Computed values

Within r2SCAN+rVV10, a Cl atom (bonded to H, and to Ir of the surface; donating an H bond to O) of intact adsorbed HCl on Ir(111)-(2×2) with 0.25 ML of O in fcc sites (coverage 0.98 per nm²) (remark: at best metastable, as a reacted form is lower) is found to have a bond distance R(Cl–H) of 1.31 Å, a Cl–Ir(surf) bond length of 2.54 Å, a H···A contact length of the donated hydrogen bond (A = O) of 2.00 Å and a vertical position with respect to the top non-H surface atom prior to adsorption of 1.3 Å.